crystal, space group, case, theory, remark, result
first transition state in the aqueous cleavage of the Sn-O bond of SnF3-OSi(OH)3 (a cluster model of a silicate of Sn) by HF2⁻, -, "3 further explicit waters, etchant at 1 mol/L, a path on which the metal first binds the new group; at this point: Sn-F forms", ωB97M-V/SMD//B3LYP-D4, -, Sn-O Wiberg bond order (bond to the leaving group) 0.58; intrinsic atomic orbital charge on the central Sn 2.08 e; intrinsic atomic orbital charge on the leaving O -1.03 e; Sn-F Wiberg bond order (forming bond) 0.15
the aqueous cleavage of the Si-O bond of SiH2(GeH3)-OH (a cluster model of SiGe) by acid hydrolysis with H3O⁺, -, "3 further explicit waters, etchant at 1 mol/L, associative path", ωB97M-V/SMD//B3LYP-D4, "this method missed its lab check; the change with temperature is unreliable; probably too high, as the hydronium must stay beside the bond", "Gibbs energy barrier at 80 °C (largest rise from the reactants or any minimum reached first) 57.3 kJ/mol; log10 of the Eyring rate per bond in s⁻¹ (80 °C, 1 mol/L of etchant) 4.4; Gibbs energy barrier at 160 °C (largest rise from the reactants or any minimum reached first) 70.5 kJ/mol; log10 of the Eyring rate per bond in s⁻¹ (160 °C, 1 mol/L of etchant) 4.5"
WO3, No. 14, W-site vanadium, HSE, less sure for a partly filled d or f shell; the host's gap is unsure; this method missed its lab check, transition level above valence band (+3/+2) 0.85 eV; transition level below conduction band (+3/+2) 2.31 eV
pristine RuO2(110), -, "ordered monolayer of the phosphonic acid C18H39O3P (R-PO(OH)2 → RPO3H* + H*, R = octadecyl, H* on a surface anion), areal density 5.1 nm⁻², 2-molecule supercell", rev-vdW-DF2, "not checked against measurements; r2SCAN+rVV10's magnetism here may be an artefact; not every molecule is bonded to the surface; protons moved, so the layer isn't quite the equation's product; without spin, though the layer may be magnetic", "reaction energy per molecule (from the uncoated surface and the gas, negative if favourable) -3.79 eV; reaction energy per area (from the uncoated surface and the gas, negative if favourable) -19.3 eV/nm²"
an O vacancy with added 2 H near the interface of Si4O5N2 on Si(001), -, 4.7 Å into the amorphous Si4O5N2 from interface 1, HSE, one site in one model; the passivant doesn't stay bonded at the defect, "net spin moment (charge state +1) 1 μB; largest Hirshfeld spin of one atom, on Si (charge state +1) 0.37 μB"
monoclinic ZrO2, P21/c, "Cl on O's site next to Nb on Zr's site, charge -1, spin 1/2, on the O site with 3 Zr at a mean 2.09 Å, about C1 symmetry, nucleus: Zr with 6 O at 2.03 to 2.26 Å and 1 Cl at 2.61 Å, 3.62 Å from the atom with the most spin", PBEsol on HSE06 geometries, hardly checked against measurements for such a metal; the isotropic part lacks core polarization, axial ⁹¹Zr hyperfine coupling b (A∥ = a + 2b) -0.92 MHz
transition state of the gas-phase abstraction Ru(dmbd)(CO)3 + O → Ru(CH3C(CH2)C(CH2)CH2)(CO)3 + OH, -, "triplet path; dmbd: 2,3-dimethylbutadiene", ωB97X-D3(BJ), -, magnitude of the imaginary frequency 1879 cm-1; Ru-O distance (additional bond between the two reactants) 1.99 Å; Ru-O Mayer bond order (additional bond between the two reactants) 0.85; total Hirshfeld charge on the first reactant's atoms 0.36 e; net spin population on the first reactant's atoms 1.39
amorphous SiO2 with a free OH coverage of 1.4 per nm², -, "ligand transfer O* + Hhfac → O-H* + hfac*, which hands hfac to a top Si atom (originally bonded to 4 O), 1.45 nm² surface cell", rev-vdW-DF2//r2SCAN+rVV10, "not checked against measurements; another Si also takes a fifth neighbour, which the equation doesn't show; one patch of a glass that a learned potential made; the site is in a strained three-membered ring; the surface is metastable, as it has a lower form", "reaction energy (from the separated reactants to the product, in the surface's lowest form found) -1.21 eV"
non-crystalline In–Ga–Zn oxide with [In]:[Ga]:[Zn] = 10:1:1, -, "In atom (bonded to 5 O; 2.85 Å from the defect) at interstitial H (charge -1; as H on metal; nearest metals Zn at 1.8 Å, In at 1.9 Å, In at 2.9 Å, In at 3.3 Å and In at 3.4 Å)", r²SCAN, "such values missed their lab check, which had only other elements; a learned potential made the glass; the structure isn't a minimum in HSE06; usually not the lowest form at this charge", quadrupole coupling C_Q of ¹¹⁵In -171 MHz; field-gradient asymmetry η 0.11
Ru, No. 194, "Si-Cl complex (substitutional Si and off-center substitutional Cl on two Ru sites), 96-site supercell, pair separation 3.70 Å, lattice-site separation 4.27 Å, 3 common host neighbors, Cl coordinated by 3 Ru", RPBE on rescaled r2SCAN geometries, "the same calculation in r2SCAN missed its lab check on indium's pairs in Cu and Ag; may include binding to the vacancy beside Cl; the interaction reaches far, so further shells and periodic images may matter", binding energy (positive if they attract) -0.120 eV
beta-Ga2O3, No. 12, "S–Mg complex (S_{O}–Mg_{Ga}), charge +1, on the Ga site with 6 O at 1.94 to 2.07 Å and the O site with 3 Ga at 1.84 to 1.94 Å, atom: Mg with 5 O at 1.97 to 2.11 Å and 1 S at 2.68 Å, part of the defect", PBEsol ΔSCF on r2SCAN geometries, "such values missed their lab check, which had only other elements; the frozen core may make Mg's shifts 10 to 20% too large", core-level Mg 2p binding-energy shift (relative to Mg on Ga's site at charge -1) 0.97 eV
gaseous Si(nBu)F3, -, name: butyltrifluorosilane, G0W0@ωB97X-D3(BJ)//ωB97X-D3(BJ), -, "binding energy of occupied level 13 (counted from the highest, with levels of like energy grouped) 17.3 eV; binding energy of occupied level 14 (counted from the highest, with levels of like energy grouped) 18.1 eV; binding energy of occupied level 15 (counted from the highest, with levels of like energy grouped) 19.9 eV; binding energy of occupied level 16 (counted from the highest, with levels of like energy grouped) 19.9 eV"
pristine GaN(10-10), -, "ordered monolayer of the alcohol C8H18O (R-OH → RO* + H*, R = octyl, H* on a surface anion), areal density 3.04 nm⁻², 1-molecule supercell", BEEF-vdW on rev-vdW-DF2 geometries, not checked against measurements, "reaction energy per molecule (from the uncoated surface and the gas, negative if favourable) -2.79 eV"
"V_O–N pair near the Al2O3/In0.5Ga0.5As(001) heterointerface, cation-terminated substrate", -, "In0.5Ga0.5As side, 0.1 Å from interface 1, i.e. the upper (001) face of In0.5Ga0.5As with cation termination meeting Al2O3", HSE, one site in one model; shallow levels aren't counted; includes a wider rearrangement of the stack, stable charge with the Fermi level at the VBM of In0.5Ga0.5As 1 e; stable charge with the Fermi level at the CBM of In0.5Ga0.5As -1 e
(111) face of bare rhodium, -, "ordered monolayer of the thiol C10H5F17S (R-SH → RS* + ½ H2, R = 1H,1H,2H,2H-perfluorodecyl), areal density 3.22 nm⁻², 2-molecule supercell", BEEF-vdW on rev-vdW-DF2 geometries, this kind of calculation missed its lab check; such changes were mostly too negative, change in work function on coating 0.06 eV
GaP (F-43m) at 6.25% C occupancy of the P site (1.5×10²¹ C atoms per cm³), -, "periodically repeated neutral dopants, lattice constants fixed at the undoped r2SCAN values, no SOC", r²SCAN, not checked against measurements, energy of the conduction valley at L relative to the band edge (undoped host) 0.186 eV; change on doping in the energy of the conduction valley at L relative to the band edge -0.056 eV; energy of the conduction valley at Γ relative to the band edge (undoped host) 0.485 eV
cubic Y2O3, No. 206, "N–N complex (N_{O}–N_{O}), lowest-energy structure taken separately for each charge", DD-r2SCAN, depends on the cell's size; not checked against measurements, "relaxation volume (charge +4, Fermi level at the valence band top) 14.6 Å³; relaxation volume (charge +4, Fermi level at the conduction band bottom) 33.3 Å³; slope of the formation energy with tensile biaxial strain in the (001) plane (charge +4, Fermi level at the valence band top, minimum over orientations) -202 meV/%; slope of the formation energy with tensile biaxial strain in the (001) plane (charge +4, Fermi level at the valence band top, maximum over orientations) -102 meV/%; slope of the formation energy with tensile strain under uniaxial stress along [110] (charge +4, Fermi level at the valence band top, minimum over orientations) -120 meV/%; slope of the formation energy with tensile strain under uniaxial stress along [110] (charge +4, Fermi level at the valence band top, maximum over orientations) 4 meV/%"
Pt2Si, No. 139, "freestanding (001) thin film (t = 0.4 nm), 3 atomic layers thick, Si-terminated top and bottom, current in the [110] direction at 300 K", r²SCAN, not checked against measurements, ballistic conductance per width (Fermi level shifted by -0.2 eV) 1.44 G₀/nm; ballistic conductance per width (Fermi level shifted by -0.1 eV) 1.47 G₀/nm; ballistic conductance per width (Fermi level shifted by +0.1 eV) 1.58 G₀/nm; ballistic conductance per width (Fermi level shifted by +0.2 eV) 1.61 G₀/nm
non-crystalline In–Ga–Zn oxide with [In]:[Ga]:[Zn] = 1:4:1, -, "O atom (neighbours Ga at 1.84 Å (which has 4 O), Ga at 1.96 Å (5 O), In at 2.11 Å (5 O)), defect-free quenched configuration #3, spectral broadening 1 eV, measured ZnO peak used as the energy calibration standard", LAK with a full core hole on r2SCAN geometries, such values missed their lab check; a learned potential made the glass, onset of the O K-edge absorption (where the cross-section reaches 0.25 Mb) 532.17 eV; centroid of the O K-edge absorption (over 528 to 548 eV) 538.64 eV; peak energy of the O K-edge absorption (1st of 2 peaks) 533.9 eV; peak energy of the O K-edge absorption (2nd of 2 peaks) 538.7 eV
Ni, No. 225, "close-packed B-type step (triangular microfacet) on the (111) surface, obtained from the unreconstructed stepped (221) surface with single-layer steps and 7.1 Å terraces", r2SCAN+rVV10 on rescaled PBEsol geometries, this method missed its lab check, step formation energy per period 421 meV; step formation energy per length 171.6 meV/Å
monoclinic (P21/c) Hf0.5Zr0.5O2 with La on 3.12% of the cation sites and H on 1.56% of the anion sites, -, "stress-free, one quasi-random Zr16Hf15LaO63H cell", r2SCAN+rVV10, not checked against measurements, Hill bulk modulus 173 GPa; Hill shear modulus 93 GPa
"NH3-assisted Si(NH2)F2-NHSiH3 + H2O reaction (aqueous Si–N cleavage, silicon nitride cluster model)", -, "3 additional explicit water molecules, 1 M etchant, associative mechanism", ωB97M-V/SMD//B3LYP-D4, this method missed its lab check; ωB97M-V's Si-N barriers are far below those from measured etch rates, gas-phase electronic part of the Gibbs energy barrier at 25 °C -19.9 kJ/mol; continuum solvation part of the Gibbs energy barrier at 25 °C 3.2 kJ/mol; zero-point part of the Gibbs energy barrier at 25 °C 6.8 kJ/mol; thermal enthalpy part of the Gibbs energy barrier at 25 °C 1.6 kJ/mol; entropic (-TΔS) part of the Gibbs energy barrier at 25 °C 49.6 kJ/mol
lone H atom on a substrate-free monolayer of hexagonal BN with one vacant B site, -, in its as-landed position, r2SCAN+rVV10, -, distance from the sheet's mid-plane 0.36 Å; Bader charge of H 0.49 e; magnetic moment in the PAW sphere of H 0.00 μB; shortest distance from the guest H to the sheet's N 1.01 Å; largest displacement of an atom of the sheet 0.71 Å; net spin moment 0.00 μB
one palladium atom incorporated on the molybdenum sublattice of Mo3Si at 1.5 Å below the silicon-terminated (110) face, -, palladium relaxes away from the ideal site, r2SCAN+rVV10 on rescaled rev-vdW-DF2 geometries, the same calculation in rev-vdW-DF2 missed its lab check on pure metals, "substitution energy (Pd taken from solid Pd, Mo returned to solid Mo) 0.83 eV; segregation energy (from the like site 4.1 Å deep, negative if this site is favored) -0.57 eV"